- tetragonal Sr2MgPt4In3 (P-4m2): r²SCAN quadrupole coupling size (Mg) 4.59 MHz, highest NQR line (Mg) 1.38 MHz
- tetragonal NiPdO (P4/mmm): r²SCAN quadrupole coupling size (O) 3.34 MHz, highest NQR line (O) 1.00 MHz
- monoclinic LiSrInO3 (P21/m): r²SCAN quadrupole coupling size (Sr) 37.6 MHz, highest NQR line (Sr) 6.27 MHz, field gradient Vzz (In) -6.61 ×10²¹ V/m², field gradient's asymmetry (In) 0.89, quadrupole coupling size (In) 123 MHz, highest NQR line (In) 19.2 MHz
- monoclinic KLi2(OH)3 (P21/m): r²SCAN+rVV10 quadrupole coupling size (Li) 0.100 MHz, highest NQR line (Li) 0.057 MHz
- orthorhombic PtSO4 (Ibam): r²SCAN+rVV10 quadrupole coupling size (O) 8.68 MHz, highest NQR line (O) 2.41 MHz
- La4Cu2N (C2/m): r²SCAN quadrupole coupling size (N) 0.177 MHz, highest NQR line (N) 0.145 MHz
- trigonal KPbBiBr6 (P-31c): r²SCAN+rVV10 quadrupole coupling size (Br) 132 MHz, highest NQR line (Br) 74.9 MHz
- orthorhombic Sc3RuGaAl2Ge2 (Amm2): r²SCAN quadrupole coupling size (Ga) 40.4 MHz, highest NQR line (Ga) 20.9 MHz, field gradient Vzz (Al) -3.38 ×10²¹ V/m², field gradient's asymmetry (Al) 0.50, quadrupole coupling size (Al) 12.0 MHz, highest NQR line (Al) 3.44 MHz